PBEsol run on Ni3Si [Pm-3m] (remark: doubtful) finished: electron-phonon coupling constant λ = 0.108, electrons' mean free path at 300 K = 10.90 nm
HISS run on B2 CoAl [Pm-3m] (remark: without LO-TO splitting) finished: top optical phonon = 353 cm-1
r2SCAN run on Ba3SrCa4Sn4 [Pm] finished: volume = 37.4 Å³/atom
r2SCAN+SOC run on In2B4As3Sb3 [P3m1] finished: volume = 20.5 Å³/atom
PBEsol run on B3 MgSe finished: calculated band gap = 2.52 eV; vs measured: band gap = 4.05 eV (zinc blende, 300 K)
PET-OMat-S (machine-learned potential) run on HfPb2SiO8 [I-4m2] finished: lowest optical phonon at the zone centre (negative if imaginary) = 22.94 cm⁻¹
r2SCAN run on ordered Sn0.5Si2.5N4 [Pm] finished: energy of formation = -0.94 eV/atom
HSE06 run on MgCd4Te5 [R3m] finished: calculated band gap = 1.72 eV
HSE06 run on Mn3Zn2Al [Cmmm] finished: density of states within about 0.2 eV of the Fermi level = 0.290 states/eV per atom, spin polarisation near the Fermi level = -24.53 %, largest spin moment on one atom = 4.227 μB
AM05 run on YCo2P2 [I4/mmm], -2.4% biaxial strain in the (100) plane, other dimensions held finished: net moment = 0.23 μB/atom
PBEsol run on Mo2VC2 [R-3m] finished: density of states within about 0.2 eV of the Fermi level = 0.543 states/eV per atom, shear modulus (Hill average) = 139.7 GPa, Young's modulus (Hill average) = 362.7 GPa, elastic constant C11 = 535.4 GPa, elastic constant C12 = 151.2 GPa, elastic constant C13 = 211.9 GPa
r2SCAN run on HfNbMo2C4 [Cmmm] finished: density of states within about 0.2 eV of the Fermi level = 0.396 states/eV per atom